Simulation summary

Calculations on P on In's site next to P on In's site in zinc-blende InP in F-43m (charge 0, C1 symmetry, local vibrational mode: the 14th highest of 15 found about its light atoms, in a phonon gap) with DFT-r2SCAN (remark: further local modes may be missing) yield a fractional contribution to the mode kinetic energy from one P neighbor 2.28 Å from the defect's P of 0.03. Calculations on the etch step (*N)2(*NH)Sn(NH2) + HCl(g) → (*N)2(*NH)SnCl + NH3(g) (HCl replacing NH2; Sn in place of the reacting Si atom) on β-Si3N4(0001) with surface group densities of 6.0 nm⁻² for NH2 and 6.0 nm⁻² for NH (simulation box with 1.50 nm² in-plane area) with HSE06-D3(BJ)//r²SCAN+rVV10 (remark: r2SCAN+rVV10 missed its lab check on barriers; a higher saddle may lie on the way; the saddle covers only a later part of the step; the saddle covers only part of the step) yield a reverse barrier height measured from the adsorbed product state of 0.28 eV. With harmonic transition-state theory on RPBE//rev-vdW-DF2, we obtain for BH2OC(CH3)(CHC(CH3)(O))* → BHOC(CH3)(CHC(CH3)(O))* + H* on Mo(321) (remark: a lower, chelated state may have been missed) a lg(k_fwd/s⁻¹) at 200 °C of 10.0, a lg(k_fwd/s⁻¹) at 300 °C of 10.6 and a lg(k_fwd/s⁻¹) at 400 °C of 11.0. Calculations on Al(CH3CH(CH2)CH3)(EtCp) adsorbed on Al-terminated NiAl(100) with r²SCAN+rVV10//rev-vdW-DF2 (remark: the same calculation in rev-vdW-DF2 missed its lab check; an adsorbate's ring lies on the surface, and has nearly left its metal; some starts fell apart, so it may be short-lived) yield a formation energy E_f with respect to solid aluminum and gaseous CH4 and H2 of 8.31 eV.